Q: What does HISS give for Cu2PbTe3 (Imm2)?
A: The density of states within about 0.2 eV of the Fermi energy is 0.058 states/eV per atom.

Task: estimate the HSE03+SOC result for Cd2GeSiP4 (I-4, No. 82).
Answer: calculated minimum direct band gap 1.914 eV

Q: What does OFR2 give for La6AsPSe4 (C2/m, No. 12)?
A: The density of states within about 0.4 eV of the Fermi energy is 0.514 states/eV per atom.

Task: estimate the DFT-PBEsol result for BaAuSn (P-6m2) (remark: doubtful: it relaxed to a cell whose proportions differ from the given one's by over 8%).
Answer: formation energy -0.71 eV atom⁻¹

Q: What does DFT-PBEsol give for cubic diamond (carbon) (-0.5% uniaxial strain along [110]) (remark: without LO-TO splitting)?
A: The maximum zone-center phonon frequency (no LO-TO splitting) is 1323 1/cm.
In experiments on unstrained C (diamond, Fd-3m), the highest zone-centre phonon is 1332 cm⁻¹ (single crystal, Raman).

Q: What does DFT-PBEsol give for Na2CuAg3Cl6 (C2) (remark: doubtful: the cell and its end members may not have kept one structure)?
A: The mixing enthalpy with respect to P-4m2 CuAgCl2 and P-4m2 NaAgCl2 is -1.542 meV/atom.

Task: estimate the DFT-r2SCAN result for ZnHfN2 (P3m1, No. 156) (at 15 GPa).
Answer: cell length a 3.174 Å, c-axis lattice parameter 5.159 Å, volumetric mass density 10.03 g/cm³, average nearest-neighbor distance ⟨dNN⟩ 1.980 Å, minimum first-shell coordination distance d_min of Zn 1.884 Å and longest Zn bond length in the first coordination shell 2.081 Å

Task: estimate the DFT-r2SCAN result for Sn2GeSTe2 (P3m1, No. 156) (at 2 GPa).
Answer: calculated minimum direct band gap 0.347 eV

Task: estimate the DFT-PBEsol result for lanthanum lutetium oxide (P63/mmc, No. 194) (remark: without LO-TO splitting).
Answer: maximum zone-center phonon frequency (no LO-TO splitting) 586 1/cm

Q: What does DFT-HSE06 give for Ca2ZnNSb (P4/mmm, No. 123)?
A: The lowest ω_opt(Γ) (< 0 if imaginary) is 41.91 1/cm.

Q: What does MACE-MPA-0 (machine-learned potential) give for Cd5Se3Te2 (R3m, No. 160) (+1.5% uniaxial strain along [0001], other dimensions held)?
A: The strain energy per atom is 1.448 meV/atom and the σ_uniaxial (tensile > 0) is 0.935 GPa.

Q: What does PET-MAD-S 1.6 (machine-learned potential) give for In2Ga5AlP8 (P3m1)?
A: The formation energy is -0.48 eV atom⁻¹.

Q: What does EV93 give for LiZn2AlO4 (I-42m, No. 121)?
A: The average high-frequency dielectric constant is 3.329, the static refractive index n(0) averaged over directions is 1.825 and the Δn (ne − no) is -0.001.

Q: What does DFT-r2SCAN give for As2O3 (P31c) (at 5 GPa)?
A: The ε(0) is 11.2.
In experiments on As2O3 (senarmontite type, Fd-3m) at ambient pressure, the static permittivity is 3.3.

Q: What does DFT-PBEsol give for TiRu3 (Pm-3m) (on the lattice of TiCo3)?
A: The lowest ω_opt(Γ) (< 0 if imaginary) is 231.3 1/cm.

Task: estimate the DFT-r2SCAN result for In2NAs (R3m, No. 160).
Answer: lowest ω_opt(Γ) (< 0 if imaginary) 54.49 1/cm